Relaxed structures from a DFT study of a free-standing 1.21 nm diameter [110] nanowire of OsAl (Pm-3m); 36 atoms per repeat

They can include metastable forms, forms that only their symmetry keeps from distorting, and reference structures, such as a clean host or a free molecule. Many lattices were held, and may come from another functional.

A wire (18 Al and 18 Os atoms), relaxed in PBEsol:
36
Lattice="4.2392 0 0 0 22.3 0 0 -11.15 19.3124" pbc="T F F"
Os 4.233 7.121 4.537
Os 0.002 3.714 4.574
Os 2.114 5.785 4.699
Al 0.002 1.548 5.974
Al 2.121 3.425 5.959
Al 2.114 7.883 6.012
Al 4.23 9.643 6.016
Al 4.234 5.465 6.224
Os 2.116 5.618 7.481
Os 4.235 7.63 7.507
Os 2.109 9.817 7.533
Os 2.12 1.419 7.554
Os 0.001 3.453 7.566
Al 2.12 3.519 8.944
Al 2.118 7.717 8.933
Al 0 1.184 8.96
Al 4.236 5.553 8.996
Al 4.225 9.926 8.955
Os 2.119 1.405 10.42
Os 0.001 3.423 10.4
Os 2.118 5.616 10.407
Os 0 7.686 10.377
Os 2.102 9.794 10.412
Al 4.238 0.984 11.751
Al 2.121 3.622 11.813
Al 4.219 9.947 11.789
Al 4.238 5.548 11.904
Al 2.125 7.625 11.851
Os 2.118 1.523 12.987
Os 2.098 9.778 12.982
Os 0.001 3.194 13.336
Os 0.006 7.763 13.373
Os 2.12 5.583 13.453
Al 4.239 5.515 14.628
Al 2.126 7.857 14.621
Al 2.121 3.418 14.693

A wire (18 Al and 18 Os atoms), relaxed in PBEsol:
36
Lattice="4.2392 0 0 0 22.3 0 0 -11.15 19.3124" pbc="T F F"
Os 0 3.889 4.56
Os 0 7.261 4.56
Os 2.12 5.575 4.723
Al 0 1.594 5.955
Al 2.12 3.379 6.015
Al 2.12 7.771 6.015
Al 0 9.556 5.955
Al 0 5.575 6.249
Os 2.12 1.387 7.53
Os 2.12 5.575 7.51
Os 2.12 9.763 7.53
Os 0 3.494 7.557
Os 0 7.655 7.557
Al 0 1.197 8.95
Al 2.12 3.475 8.955
Al 0 5.575 9.021
Al 2.12 7.675 8.955
Al 0 9.953 8.95
Os 2.12 1.377 10.414
Os 0 3.432 10.395
Os 2.12 5.575 10.418
Os 0 7.718 10.395
Os 2.12 9.773 10.414
Al 0 1.064 11.769
Al 2.12 3.565 11.842
Al 2.12 7.585 11.842
Al 0 10.085 11.769
Al 0 5.575 11.905
Os 2.12 1.408 12.963
Os 2.12 9.743 12.962
Os 0 3.319 13.336
Os 0 7.831 13.336
Os 2.12 5.575 13.447
Al 2.12 3.331 14.622
Al 0 5.575 14.624
Al 2.12 7.819 14.622

A wire (18 Al and 18 Os atoms), relaxed in r2SCAN:
36
Lattice="4.2392 0 0 0 22.3 0 0 -11.15 19.3124" pbc="T F F"
Os 4.235 7.128 4.523
Os 0 3.685 4.565
Os 2.115 5.803 4.67
Al 0 1.553 5.983
Al 2.119 3.451 5.97
Al 2.115 7.875 6.027
Al 4.232 9.629 5.999
Al 4.236 5.458 6.205
Os 2.119 1.407 7.543
Os 2.116 5.625 7.478
Os 4.236 7.63 7.493
Os 2.11 9.839 7.509
Os 4.239 3.455 7.56
Al 2.119 3.521 8.946
Al 2.118 7.73 8.933
Al 4.226 9.886 8.944
Al 4.239 1.215 8.959
Al 4.237 5.55 8.99
Os 2.119 1.387 10.412
Os 0 3.432 10.409
Os 2.118 5.622 10.416
Os 0 7.676 10.38
Os 2.103 9.82 10.408
Al 0 1.02 11.739
Al 2.12 3.617 11.82
Al 4.219 9.856 11.796
Al 4.239 5.547 11.913
Al 2.125 7.644 11.861
Os 2.119 1.516 12.993
Os 2.098 9.806 12.995
Os 0 3.192 13.366
Os 0.006 7.749 13.407
Os 2.12 5.581 13.469
Al 0 5.504 14.63
Al 2.126 7.869 14.617
Al 2.12 3.422 14.696

A wire (18 Al and 18 Os atoms, net moment 3.2 μB), relaxed in r2SCAN:
36
Lattice="4.2392 0 0 0 22.3 0 0 -11.15 19.3124" pbc="T F F"
Os 4.234 7.148 4.516
Os 0 3.734 4.569
Os 2.116 5.763 4.648
Al 0.001 1.57 5.942
Al 2.119 3.472 5.993
Al 2.115 7.812 6.049
Al 4.23 9.585 5.964
Al 4.236 5.486 6.223
Os 2.119 1.397 7.485
Os 2.117 5.613 7.509
Os 4.236 7.634 7.505
Os 2.107 9.825 7.464
Os 0 3.46 7.554
Al 0 1.23 8.911
Al 2.12 7.736 8.944
Al 4.22 9.881 8.919
Al 2.12 3.486 8.956
Al 4.237 5.556 9.004
Os 2.119 1.334 10.4
Os 0.001 3.433 10.427
Os 2.119 5.615 10.434
Os 0.004 7.699 10.389
Os 2.093 9.834 10.401
Al 0 1.056 11.643
Al 2.121 3.621 11.789
Al 4.204 9.878 11.786
Al 0.001 5.573 11.909
Al 2.135 7.648 11.856
Os 2.12 1.618 13.037
Os 2.079 9.803 13.022
Os 0 2.963 13.412
Os 0.018 7.774 13.407
Os 2.123 5.568 13.491
Al 0.003 5.543 14.647
Al 2.137 7.863 14.631
Al 2.12 3.489 14.786
